Computed values

bare Ge(001)-(2×1) surface, biaxial strain −3.0%, neutral B atom on Ge's site, 1.20 nm² surface cell by rev-vdW-DF2//r2SCAN+rVV10 (remark: r2SCAN+rVV10 missed its lab check; includes a rearrangement of the surface) → ΔE(9→2), negative when favorable 0.10 eV